Computed values

According to RPBE on rescaled r²SCAN geometries, H trapped at a vacancy of Ta in TaN (space group P-6m2) (remark: not checked against measurements) has a log10 of the vacancy concentration per host atom required to trap 50% of the H at 100 °C of -18.0, a log10 of the vacancy concentration per host atom required to trap 50% of the H at 400 °C of -10.3 and a log10 of the vacancy concentration per host atom required to trap 50% of the H at 800 °C of -6.8.

At the rev-vdW-DF2 level, MoO2(acac) adsorbed on Mo(321) (acac: acetylacetonate) shows a sum of net atomic Bader charges over the adsorbate of -2.69 e, a ΔΦ (after minus before adsorption) at one adsorbate per 1.67 nm² of -0.52 eV and a harmonic ν_max of the adsorbate of 3043 1/cm.

According to RPBE//rev-vdW-DF2, the reaction Al(acac)(CH3)2* → Al(acac)(CH3)* + CH3* on Co(0001) (acac: acetylacetonate) (remark: this method puts whole depositions too far uphill) has a reaction energy for separately adsorbed reactants and products of -0.49 eV.

At the r²SCAN+rVV10 level, a Cl atom (bonded to Ga of the surface; accepting an H bond from O) of reacted TaCl5 (split into Cl4Ta (on In and O) and Cl (on Ga)) on amorphous InGaZnO4 with 6.9 OH per nm² (coverage 0.86 per nm²) (remark: one small patch, and a learned potential made the glass; the surface is metastable, as it has a lower form; other products may be lower) shows an adsorbate–surface Cl–Ga bond length of 2.29 Å, a r(H···A) as hydrogen-bond acceptor from O–H of 2.17 Å and a height h above the top non-H atom of the adsorbate-free slab of -0.8 Å.